Crystal  Symmetry  Case  Method  Remark  Result
Br1 I3 Sn1  #4  at a pressure of 4 GPa  rVV10  -  maximum first-shell bond length around bromine 2.506 Å; relative volume variation -18.81 %
Br1 Cs2 I3 Pb1  #71  ε_biax = +1.6% in the (001) plane  r2SCAN  -  maximum first-shell bond length around bromine 3.014 Å; out-of-plane strain ε⊥ for the (001) orientation -0.695 %
Br3 Cs1 K2  #71  -  r2SCAN  -  maximum first-shell bond length around bromine 3.589 Å
Ac1 Br2 I1  #63  uniaxially strained by +1% along [010]  r2SCAN  -  maximum first-shell bond length around bromine 4.019 Å; mean transverse normal strain -0.230 %
Br4 In1 Na2 Tl1  #10  uniaxially strained by +3% along [100]  HSE06  -  maximum first-shell bond length around bromine 3.356 Å; mean transverse normal strain -0.916 %
Br3 Cs1 Pb1  #63  ε_biax = +3.6% in the (010) plane  r2SCAN  -  maximum first-shell bond length around bromine 3.075 Å; out-of-plane strain ε⊥ for the (010) orientation -5.814 %
Br1 H1 O1 Rb2  #11  uniaxially strained by -1% along [001]  r2SCAN  -  maximum first-shell bond length around bromine 3.933 Å; mean transverse normal strain 0.314 %
SnBr2I2  C2/c  at 4.5 GPa  r2SCAN+D3(BJ)  -  maximum first-shell bond length around bromine 2.462 Å; relative volume variation -22.87 %
IBrCl2  P-1  at 2 GPa  HSE06+D3  -  maximum first-shell bond length around bromine 2.476 Å; relative volume variation -17.76 %
Br2 Cd1 F1 Tl1  #11  ε_biax = -1% in the (001) plane  r2SCAN+rVV10  -  maximum first-shell bond length around bromine 2.859 Å; out-of-plane strain ε⊥ for the (001) orientation 1.386 %
Ag1 Br3 Pb1  #6  (001) in-plane biaxial strain of +2.4%, no out-of-plane cell relaxation  r2SCAN  doubtful: two programs disagree under PBEsol  maximum first-shell bond length around bromine 3.234 Å
Cs2KInBr4  P2/m  at 1.5 GPa  r2SCAN  -  maximum first-shell bond length around bromine 3.534 Å; relative volume variation -8.031 %